Calculated properties

With PBEsol, we obtain for the point defect Sb_Te (site 2 of 3) in Cd3SeTe2 [#115] (1 in every 8 substituted) a substitution energy of 1.5 eV.
With PET-OMat-S (machine-learned potential), we obtain for Cu5Al4 [#139] an atomic volume of 13 Å^3/atom.
With r2SCAN, we obtain for the point defect Cl_Se (site 1 of 5) in Zn6Se5Te [#156] (dopant: Cl, 5%) a lattice constant a of 4.075 Å, a cell parameter along the c axis of 19.95 Å, an average bond length at the dopant site (4 nearest neighbors) of 2.624 Å and a relative change in volume per atom of 0.948 %.
With HISS+SOC, we obtain for the neutral point defect V_Te (next to 1 Cd and 3 Zn) in Cd3Zn3S4Te2 [#8] (periodic cell with 36 atoms) a theoretical width of the largest electronic gap close to EF of 1.755 eV and a theoretical energy separation between the highest filled and lowest empty states of 1.755 eV.
Calculations on CaHfSiO5 [#15] with TM (remark: doubtful: it includes the strain energy of another functional's geometry) yield an E_f of -3.3 eV atom⁻¹.
Calculations on a (1 0 0)-oriented surface of BaAuIn2Ge [#107] (d_slab = 4.7 Å) with r2SCAN yield an E_vac − EF of 3.6 eV.
Calculations on a (10-10)-oriented surface of ZrCu2Sn [#194] (d_slab = 11.1 Å) with HSE12s yield a theoretical electronic band gap of 0.0 eV.
With GAM, we obtain for a (1 0 0)-oriented surface of ScTiTaO6 [#102] (d_slab = 9.4 Å) a theoretical electronic band gap of 2.7 eV.
Calculations on the point defect Ni_Zn (4-fold site) in Sr2Zn3InAl4 [#21] (1 in every 9 substituted) with PBEsol yield a D(E) averaged from about 0.4 eV below to about 0.4 eV above EF of 0.359 states/eV per atom.
With r2SCAN, we obtain for CaMnNiP2 [#119] (remark: doubtful: it relaxed to a cell whose proportions differ from the given one's by over 8%) a theoretical electronic band gap of 0.0 eV.
Calculations on the point defect Y_Sr in Na2SrO2 [#164] (1 in every 6 substituted) with PBEsol yield a substitution energy of -0.3 eV.
With rMGGAC, we obtain for the neutral point defect V_O (site 8 of 10) in Li6CuB4O10 [#1] (periodic cell with 42 atoms) a net spin magnetic moment per cell of 2 μB and a highest spin moment of any atom of 0.710 μB.
With PET-OMat-S (machine-learned potential), we obtain for Ba4Ag3Al [#25] an E_f of -0.2 eV atom⁻¹.
Calculations on ordered In0.5Al0.5S [#140] with HSE06 (remark: doubtful: it includes the strain energy of another functional's geometry) yield an E_f of -0.9 eV atom⁻¹.
With PBEsol, we obtain for the point defect Mo_V in L21 VNi2Ga (1 in every 8 substituted) a substitution energy of 0.8 eV.
Calculations on the (10-10) surface of Sc3RhNi2Sn3 [P-62m] (6.3 Å film) with r2SCAN yield an E_vac − EF of 3.8 eV.